Computed values

Within r2SCAN, CrMnPtGa [F-43m] is found to have a real part ε_1 of the complex permittivity for 633 nm light of 7.4 and an imaginary part of the dielectric constant at a wavelength of 633 nm of 15. Within r2SCAN, CoSeS [Pmn21] is found to have a bulk modulus B of 109 GPa. Within r2SCAN, Mn(N2H4)(SO4) [Pccn] is found to have a magnitude of C_Q(N) of 4.61 MHz, a highest nuclear quadrupole resonance frequency of nitrogen of 4.60 MHz, an electric field gradient (EFG) V_zz at sulfur nuclei of -0.25 ×10²¹ V/m², a η_Q(S) of 0.79, a magnitude of C_Q(S) of 0.423 MHz and a highest nuclear quadrupole resonance frequency of sulfur of 0.232 MHz. PuS2O9 [P-1] was studied in r2SCAN, where its hole mass m_h at 5 degrees from [1−11] equals 15 m₀. Sr2NiPt4Sb3 [P-4m2] was studied in r2SCAN, where its density of states at the Fermi energy equals 0.53 per eV per atom. Y4Rh2IrGa [P4/mmm] was studied in r2SCAN, where its first-neighbor distance r(Y–Ir) equals 2.96 Å, its first-neighbor distance r(Y–Rh) equals 2.96 Å and its first-neighbor distance r(Y–Ga) equals 3.03 Å. TlBa2PuO6 [C2/m] was studied in r²SCAN+U, where its theoretical E_gap equals 1.38 eV. Rh12Ir3Cu [P4/mmm] was studied in r2SCAN, where its unscreened intraband plasma energy equals 5.67 eV, its lowest unscreened intraband plasma energy over electric-field directions equals 4.60 eV, its energy of the lowest plasmon mode equals 9.04 eV, its localised surface plasmon Q factor (−ε_1/ε_2) for 633 nm light equals 1.0, its fraction of incident sunlight absorbed by an opaque specimen equals 17 % and its fraction of daylight transmitted by a 10-nm-thick film equals 10 %.